At the HSE06 hybrid DFT level, C7H5Cl2N3 in P-1 shows a calculated band gap of 4.0 eV.
At the HSE06 hybrid DFT level, NaZnGaBr$_4$ in #11 shows a calculated band gap of 4.0 eV.
At the r2SCAN meta-GGA level, Y$_6$TaO$_{12}$ in #148 shows a calculated band gap of 0.6 eV.
According to r2SCAN meta-GGA, Ca$_2$YPt$_2$ in #127 has a calculated band gap of 0.0 eV.
According to HSE06 hybrid DFT, NaZnCrCl$_6$ in #163 has a calculated band gap of 4.1 eV.
According to GW (G0W0@HSE06), GeSb$_2$Se$_4$ in #160 has a calculated band gap of 0.5 eV.
According to r2SCAN meta-GGA, Na$_2$Ag$_2$CuCl$_6$ in #12 has a calculated band gap of 0.4 eV.
At the HSE06 hybrid DFT level, monoclinic TiBr$_4$ shows a calculated band gap of 3.8 eV.
According to HSE06 hybrid DFT, Cs$_3$Rb$_3$ZnCoO$_5$ in #8 has a calculated band gap of 2.5 eV.
According to HSE06 hybrid DFT, ZnF2·4H2O in Pca21 has a calculated band gap of 7.1 eV.
According to HSE06 hybrid DFT, Cd2OS in Cmc21 has a calculated band gap of 1.1 eV.
At the HSE06 hybrid DFT level, KAlVF$_6$ in #74 shows a calculated band gap of 3.5 eV.
At the r2SCAN meta-GGA level, Y$_3$NiPt$_2$Pb$_3$ in #189 shows a calculated band gap of 0.0 eV.
Experimentally, AlN (2H, P63mc) has a band gap of 6.2 eV (300 K). According to HSE06 hybrid DFT, AlN in #225 has a calculated band gap of 6.1 eV.
At the HSE06 hybrid DFT level, CrTi$_4$Se$_8$ in #166 shows a calculated band gap of 0.0 eV.
According to HSE06 hybrid DFT, Fr$_2$YCuBr$_6$ in #225 has a calculated band gap of 4.1 eV.
At the HSE06 hybrid DFT level, NaAs$_2$S$_3$ in #8 shows a calculated band gap of 2.5 eV.
According to HSE06 hybrid DFT, CsSnI$_3$ in #62 has a calculated band gap of 1.1 eV.
At the HSE06 hybrid DFT level, MgAgAs-type TiPtGe shows a calculated band gap of 1.6 eV.
According to r2SCAN meta-GGA, Ca4PdGa3 in Pmm2 has a calculated band gap of 0.0 eV.
At the r2SCAN meta-GGA level, V$_2$Ni$_8$Pd in #2 shows a calculated band gap of 0.0 eV.
At the HSE06 hybrid DFT level, RbAlBr$_6$ in #1 shows a calculated band gap of 3.3 eV.
According to HSE06 hybrid DFT, TlNi$_2$IrO$_6$ in #146 has a calculated band gap of 0.0 eV.
At the HSE06 hybrid DFT level, CaZrGe$_2$O$_7$ in #5 shows a calculated band gap of 6.0 eV.